HfO2 (space group No. 29), Ta on the Hf site, charge 0, spin 1/2, about C1 symmetry, nucleus: O with 1 Ta at 2.13 Å and 3 Hf at 2.13 to 2.23 Å, 2.13 Å from the atom with the most spin
functional: DD-PBE0 on HSE06 geometries
remark: the electron may be partly the host's own
¹⁷O Fermi contact term: 0.93 MHz
A_dip(¹⁷O) (A∥ = A_iso + 2A_dip): -4.53 MHz
¹⁷O quadrupolar coupling constant CQ: -1.88 MHz
∫(ρ↑ − ρ↓) dV over the atom's Voronoi cell: 0.041 electrons

monoclinic ZrO2, Cl on the O site neighboring a H interstitial defect, charge +1, spin 1/2, on the O site with 3 Zr at a mean 2.09 Å, about C1 symmetry, nucleus: O with 4 Zr at 2.15 to 2.25 Å, 2.17 Å from the atom with the most spin
functional: DD-PBE0 on HSE06 geometries
remark: this charge is never the stable one
¹⁷O Fermi contact term: 0.32 MHz
A_dip(¹⁷O) (A∥ = A_iso + 2A_dip): -3.08 MHz
¹⁷O quadrupolar coupling constant CQ: -1.10 MHz
∫(ρ↑ − ρ↓) dV over the atom's Voronoi cell: 0.038 electrons